Computed values

We ran PET-OMat-S (machine-learned potential) on Cs2NiBrCl5 [I4mm, tetragonal] (+2.4% biaxial (001) strain at constant perpendicular cell length) and found that its energy relative to the unstrained cell is 2.438 meV/atom and its mean in-plane stress, positive in tension is 0.467 GPa.
We ran MACE-MPA-0 (machine-learned potential) on AlB2-type TaB2 (under biaxial strain of -1.5% in the (10-10) plane) and found that its energy relative to the unstrained cell is 7.634 meV/atom and its mean in-plane stress, positive in tension is -9.249 GPa.
When Fe3Pd5 [P4/mmm, tetragonal] (ε = -2.4% along [100], all other strain components zero) is calculated with MEAM (force field), the energy relative to the unstrained cell is 7.810 meV/atom and the uniaxial stress, positive in tension is -7.907 GPa.
We ran rVV10 on CH3N3O2S [P-1, triclinic] (ε = +3% along [001], all other strain components zero) and found that its energy relative to the unstrained cell is 0.629 meV/atom and its uniaxial stress, positive in tension is 0.560 GPa.
We ran rigid-ion Morse (force field) on MgGeO3 ilmenite (under uniaxial strain of -0.5% in the [1-100] direction) and found that its energy relative to the unstrained cell is 0.235 meV/atom and its uniaxial stress, positive in tension is -1.542 GPa.
When Hf3TiSe5Te3 [P3m1, trigonal] (under uniaxial strain of +0.8% in the [1-100] direction) is calculated with r²SCAN+D3(BJ), the energy relative to the unstrained cell is 0.521 meV/atom and the uniaxial stress, positive in tension is 0.797 GPa.
We ran r²SCAN+D3(BJ) on Hf3S5Te [P3m1, trigonal] (+3.6% biaxial (0001) strain at constant perpendicular cell length) and found that its energy relative to the unstrained cell is 27.56 meV/atom and its mean in-plane stress, positive in tension is 5.043 GPa.
We ran PBEsol on BeHg4Te5 [I-4] (+2.4% biaxial strain in the (001) plane, other dimensions held) and found that its energy relative to the unstrained cell is 10.06 meV/atom and its mean in-plane stress, positive in tension is 2.037 GPa.
When MnFeNi6 [P4/mmm, tetragonal] (shear strain of +2.4% between the [110] and [001] directions) is calculated with MEAM (force field), the energy relative to the unstrained cell is 2.041 meV/atom and the shear stress is 2.420 GPa.
We ran PET-OMat-S (machine-learned potential) on scheelite-type LuVO4 [I41/a] (+1.5% shear strain between [001] and [100]) and found that its energy relative to the unstrained cell is 0.439 meV/atom and its shear stress is 0.812 GPa.
We ran r²SCAN on In2Ga2AsSb3 [R-3m] (-0.75% uniaxial strain along [0001]) and found that its energy relative to the unstrained cell is 0.166 meV/atom and its uniaxial stress, positive in tension is -0.326 GPa.
When CrMn3Ni2 [Amm2, orthorhombic] (under biaxial strain of +2.4% in the (001) plane) is calculated with PBEsol (remark: doubtful: two programs disagree under PBEsol), the energy relative to the unstrained cell is 16.55 meV/atom.
We ran r²SCAN on Ti3MoC3N [R3m, rhombohedral] (-2.25% biaxial (10-10) strain at constant perpendicular cell length) (remark: doubtful) and found that its energy relative to the unstrained cell is 24.13 meV/atom.
We ran r²SCAN on SnCd3SeTe3 [Amm2, orthorhombic] (shear strain of +4.5% between the [100] and [010] directions) and found that its energy relative to the unstrained cell is 2.211 meV/atom and its shear stress is 0.476 GPa.
When Ga2AlB2P5 [R3m, rhombohedral] (ε = +2% along [0001], all other strain components zero) is calculated with PET-OMAD-S (machine-learned potential), the energy relative to the unstrained cell is 4.794 meV/atom and the uniaxial stress, positive in tension is 4.519 GPa.
When SrZnBiF [P4/nmm, tetragonal] (under biaxial strain of +1.5% in the (001) plane) is calculated with PBEsol, the energy relative to the unstrained cell is 2.472 meV/atom and the mean in-plane stress, positive in tension is 1.168 GPa.
When Pd2In3 [P-3m1] (-2% biaxial strain in the (10-10) plane) is calculated with PET-OMAD-S (machine-learned potential), the energy relative to the unstrained cell is 8.153 meV/atom and the mean in-plane stress, positive in tension is -3.415 GPa.
When Zr3Au2In [P4/mmm, tetragonal] (under uniaxial strain of +2% in the [001] direction) is calculated with PBEsol (remark: doubtful), the energy relative to the unstrained cell is 1.705 meV/atom.
When Ge3Sn2SeTe4 [Imm2, orthorhombic] (under biaxial strain of +1% in the (001) plane) is calculated with SevenNet-l3i5 (machine-learned potential), the energy relative to the unstrained cell is 1.457 meV/atom and the mean in-plane stress, positive in tension is 0.791 GPa.
When Cd2Hg4S3Se3 [Cm, monoclinic] (-2.4% biaxial (100) strain at constant perpendicular cell length) is calculated with r²SCAN, the energy relative to the unstrained cell is 12.62 meV/atom and the mean in-plane stress, positive in tension is -3.085 GPa.
We ran HSE06 on CdHgZn2Te4 [Pm, monoclinic] (+2.4% biaxial (001) strain at constant perpendicular cell length) (remark: doubtful: two programs disagree under PBEsol) and found that its energy relative to the unstrained cell is 10.32 meV/atom.
When Ca3WO6 [P21/c, monoclinic] (under biaxial strain of +0.5% in the (100) plane) is calculated with PBEsol, the energy relative to the unstrained cell is 0.391 meV/atom and the mean in-plane stress, positive in tension is 1.200 GPa.
We ran PET-OMAD-S (machine-learned potential) on Ge2Sn3C3 [Pm] (-0.75% uniaxial strain along [100]) and found that its energy relative to the unstrained cell is 0.297 meV/atom and its uniaxial stress, positive in tension is -0.746 GPa.
We ran PET-OMat-S (machine-learned potential) on Ni5Cu7 [P3m1, trigonal] (under biaxial strain of +1.2% in the (0001) plane) and found that its energy relative to the unstrained cell is 3.149 meV/atom and its mean in-plane stress, positive in tension is 3.634 GPa.